The band of the Zn-O stretch of OH bonded to two Zn (one mode per cell) at the reacting site after the step O-AlCl2* + H2O → O-AlCl(OH)* + HCl (earlier: AlCl3 monomer binds at O-H and loses Cl as HCl) on InGaZnO4 (amorphous, surface OH: 6.9 nm⁻²) (1.2 nm² surface cell) was studied in r²SCAN+rVV10 (remark: one small patch, and a learned potential made the glass; noisy force constants; the product may have lower forms), where its axial component of the bond's Cartesian interatomic force constant equals 5.1 eV/Å². Within r²SCAN+rVV10, the band of the Al-O stretch of OH2 bonded to Al (mixed with the motion of the slab's own bonds; 3 modes per cell) on AlN(0001) with Al on-top site coverages θ(OH) = 0.75 and θ(H2O) = 0.25 (1.0 nm² surface cell) (remark: the slab has an unscreened polarization field; noisy force constants) is found to have an axial component of the bond's Cartesian interatomic force constant of 9.5 eV/Å² and a relative weight of the specified vibration in the band of 62 %.